DFT results

* Ni→Al substitution (Ni in place of Al) at the Σ3 (112)[1-10] symmetric tilt GB in CsCl-structure RhAl, A = 0.87 nm² per solute: RPBE (remark: not checked against measurements) min E_seg vs. substitutional solute in bulk RhAl (E_seg < 0: segregation favored) -0.24 eV